Within PBEsol on HSE06 geometries, Cd on C's site in C (Fd-3m) (charge 0, spin 1, about C3v symmetry, nucleus: Cd with 12 C at 1.89 to 2.57 Å, part of the defect, 1.92 Å from the atom with the most spin) (remark: the isotropic part lacks core polarization) is found to have an isotropic ¹¹¹Cd hyperfine coupling a of 164 MHz and an axial ¹¹¹Cd hyperfine coupling b (A∥ = a + 2b) of 64.3 MHz.

Within HSE06, a Cd dopant on a Ga site paired with a S dopant on a N site in GaN (charge +1, spin 1/2, about C1 symmetry, nucleus: Cd with 3 N at 2.10 to 2.21 Å and 1 S at 2.40 Å, part of the defect, 2.21 Å from the atom with the most spin) (remark: the isotropic part lacks core polarization) is found to have an isotropic ¹¹¹Cd hyperfine coupling a of 446 MHz and an axial ¹¹¹Cd hyperfine coupling b (A∥ = a + 2b) of -46.7 MHz.